According to anisotropic Eliashberg theory in PBEsol, Th2Pb (I4/mcm) has an anisotropic Eliashberg Tc of 0.0 K.